{"compound": "CsMoO(P2O7)", "space_group": "P21/c", "method": "r2SCAN+U", "gap slope with pressure [meV/GPa]": 17.1, "calculated gap slope with log volume [eV]": -0.64, "calculated least direct gap slope with log volume [eV]": -0.57, "log moment slope with log volume": 0.04, "hydrostatic bulk modulus [GPa]": 37.1}
{"compound": "Gd4Si2O7S3", "space_group": "I41/amd", "experiment": "density = 6.21 g/cm³ (calculated from X-ray cell)", "method": "DFT (r2SCAN)", "energy above hull [meV/atom]": 0.0, "cohesive energy [eV/atom]": 6.52, "density [g/cm³]": 6.19}
{"compound": "AgSnO(AsO4)", "space_group": "C2/c", "method": "hybrid DFT (HSE06)", "calculated least direct gap [eV]": 2.46, "calculated band gap with spin-orbit coupling [eV]": 2.25, "calculated least direct gap with spin-orbit coupling [eV]": 2.40}
{"compound": "CaBeB14", "space_group": "Imma", "method": "DFT (r2SCAN)", "quadrupole coupling size (Be) [MHz]": 0.863, "highest NQR line (Be) [MHz]": 0.480}
{"compound": "C20H40Ag2N2O6S8", "space_group": "P-1", "method": "r2SCAN+rVV10", "electrons per atom (filled shells, N 2p)": 1.8, "band centre from the valence band top (filled shells, N 2p) [eV]": -8.37, "electrons per atom (filled shells, H 1s)": 0.7, "band centre from the valence band top (filled shells, H 1s) [eV]": -5.99, "electrons per atom (filled shells, S 3p)": 4.0, "band centre from the valence band top (filled shells, S 3p) [eV]": -3.28}
{"compound": "RuPtP", "space_group": "Pnma", "method": "DFT (r2SCAN)", "formation energy [eV/atom]": -0.57}
{"compound": "ScIrZn4", "space_group": "F-43m", "method": "DFT (r2SCAN)", "gap slope with pressure [meV/GPa]": 4.5, "calculated gap slope with log volume [eV]": -0.67, "calculated least direct gap slope with log volume [eV]": -0.67, "hydrostatic bulk modulus [GPa]": 148}
{"compound": "GdAl", "space_group": "Cmcm", "method": "DFT (r2SCAN)", "states at the Fermi level [per eV per atom]": 0.38}